Computed values

crystal & case & functional & remark & Gibbs free energy of the product complex relative to the separated reactants at 25 °C [kJ/mol] \\
\hline
Sn–O bond cleavage in Sn(OH)3-OSn(OH)3 (SnO2 cluster model) by two HF molecules in aqueous solution & 3 further explicit waters, etchant at 1 mol/L, its parts already together, a path on which the metal first binds the new group & ωB97M-V/C-PCM//B3LYP-D4 & this method missed its lab check; includes the metal's uptake of water; the metal may hold too few waters; forms with a further bridge, which can be much lower, were left out & -124.4 \\
the aqueous cleavage of the Al-N bond of Al(OH)2(H2O)-NHAl(OH)2(H2O) (a cluster model of AlN) by HF2⁻ with NH4⁺ & 3 further explicit waters, etchant at 1 mol/L, its parts already together, a path on which the metal first binds the new group & r2SCAN-D4/SMD//B3LYP-D4 & this method missed its lab check; includes the metal's uptake of water; the metal may hold too few waters; forms with a further bridge, which can be much lower, were left out & -106.3 \\